Calculated properties

[optB86b-vdW] La2Pd6Sn(10-11) surface (P-3m1), t_film = 7.7 Å: mean density of states in a window of roughly ±0.2 eV centred on E_F = 0.446 states/eV per atom
[r²SCAN] ZrCoZn (P-62m): longitudinal sound speed in the polycrystalline material = 4.985 km s⁻¹, transverse sound velocity v_t of the polycrystalline aggregate = 2.120 km s⁻¹, Debye temperature from elastic constants = 288.3 K
[HSE06] Mg2V2O7 (C2/c), neutral oxygen monovacancy (v_O) (site 3 of 4), 44-atom supercell, elemental reference states (remark: doubtful: it includes the strain energy of another functional's geometry): ΔE_f = 5.13 eV
[r²SCAN] MgLaRu (P31m), neutral hydrogen at an interstitial site (H_i), supercell of 27 atoms: largest displacement magnitude among host-lattice atoms = 0.361 Å
[r²SCAN] Sr2TiMoO6 (P4/mmm): lattice constant a = 5.582 Å, c lattice constant = 3.923 Å, density ρ = 5.639 g/cc, mean nearest-neighbour (NN) spacing = 2.127 Å, mean nearest-neighbour (NN) distance of molybdenum for a coordination number of 6 = 1.975 Å
[PET-OMAD-S (machine-learned potential)] Ca5As4P4(010) surface (C2/m), t_film = 12.1 Å: γ_surf = 0.57 J m⁻²
[PBEsol] MnPt2Se6, arsenic-on-selenium substitution (As_Se) (next to 1 Mn and 2 Pt) in a sheet, 1 in every 18 substituted: E_vac − E_F = 5.20 eV
[PET-OMat-S+D3(BJ) (machine-learned potential)] In5NP4 (Cm), neutral In interstitial, 30-atom cell, from the pure elements: ΔE_f = 0.46 eV
[PBEsol] YAl3O6, (100)-oriented film, ≈10-Å-thick layer with the outermost Al substituted by Sc, indices in the ordered crystal's lattice basis: IP = 2.58 eV
[r²SCAN] Ti5Ir3 (P4/mmm), cobalt-on-iridium substitution (Co_Ir) (site 2 of 2), 1 in every 12 substituted: lattice constant a = 3.065 Å, c lattice constant = 12.84 Å, doped-site bond distance d_avg, averaged over the 8 nearest neighbours = 2.641 Å, relative change in mean atomic volume = -0.429 %
[PBEsol+DMFT] V2CrRh5 (Amm2) (remark: not the ground state): highest long-lived on-site d-electron moment in the paramagnetic (PM) phase = 2.314 μB, max. d-shell μ_inst = 2.942 μB
[HSE06] PdSn(10-10) surface (P63/mmc), t_film = 3.5 Å: mean density of states in a window of roughly ±0.2 eV centred on E_F = 0.501 states/eV per atom
[r²SCAN] YLuO3(0001) surface (R-3), t_film = 9.9 Å: electron affinity χ = 0.82 eV
[HSE06] Mg4In4Sn (I4/mmm), (001) surface, 6.6 Å film: calculated band gap = 0.00 eV
[PBEsol+D3(BJ)] Sn5Ge5Si6 (P1), neutral antisite tin on the germanium sublattice (Sn_Ge) (site 1 of 5), 32-atom supercell, elemental reference states (remark: doubtful: it includes the strain energy of another functional's geometry): ΔE_f = -0.07 eV
[r²SCAN] Zr2O (P312): lattice constant a = 5.652 Å, c lattice constant = 10.43 Å
[HISS] RaGaAs(11-20) surface (P3m1), t_film = 10.9 Å: calculated band gap = 0.47 eV
[PBEsol] Bi3SeS3 (P21/m): minimum optical phonon frequency ω_min at the Γ point (imaginary modes negative) = 24.23 cm^-1
[r²SCAN+D3(BJ)-ATM] Ti4NbAl11 (P4mm), neutral aluminum monovacancy (V_Al) (site 4 of 7), supercell of 64 atoms: mean density of states in a window of roughly ±0.4 eV centred on E_F = 0.433 states/eV per atom
[MACE-MPA-0 (machine-learned potential)] TaMn3Ni12 (P4/mmm): elastic stiffness c44 = 126.6 GPa, VRH Poisson's ratio = 0.288
[r²SCAN] Pt4CuSn(010) surface (C2/m), t_film = 9.4 Å: E_vac − E_F = 5.34 eV
[r²SCAN+D3(BJ)-ATM+SOC] La2GaN3 (C2/c), (001) surface, 5.9 Å film: calculated band gap = 1.74 eV
[HSEsol] MoRu2Ni (P4/mmm): mean density of states in a window of roughly ±0.4 eV centred on E_F = 0.489 states/eV per atom
[HSE03] alpha-ZrSi(110) surface, t_film = 9.9 Å: E_vac − E_F = 3.96 eV
[HSE12s] CsLiHgF6 (P312), neutral H interstitial, 27-atom cell (remark: doubtful: the cells may differ in a second way, such as a distortion that only some of them made, so their differences needn't come from the stated change): mean density of states in a window of roughly ±0.4 eV centred on E_F = 0.290 states/eV per atom
[PBEsol] Fe9PtPdNi (Amm2), neutral hydrogen at an interstitial site (H_i), 24-atom supercell, elemental reference states: ΔE_f = -0.12 eV
[HSE06] In4PAsSb2 (I-42m), neutral arsenic monovacancy (V_As), supercell of 32 atoms: calculated ε(lowest unoccupied) − ε(highest occupied) = 0.000 eV
[PBEsol] Sc2GaF9 (P-3m1) (remark: doubtful: two programs disagree under PBEsol): electron effective mass = 3.96 m0
[HSE06+D3] WMoS2Te2 (P2/m), ultrathin sheet, 1 ML (remark: doubtful): electron affinity χ = 3.01 eV
[MS-PBEl] Sn3PtS8 (P2/m), ultrathin sheet, 1 ML (remark: doubtful: it includes the strain energy of another functional's geometry): E_form = -0.37 eV atom⁻¹
[r²SCAN] half-Heusler NbCoGe(110) surface, t_film = 6.0 Å: γ_surf = 2.65 J m⁻²
[r²SCAN] Ti3Pd2(101) surface (P4/mmm), t_film = 8.4 Å: mean density of states in a window of roughly ±0.2 eV centred on E_F = 0.893 states/eV per atom, degree of spin polarisation around E_F = 28.46 %, largest single-site spin moment (m_max) = 1.303 μB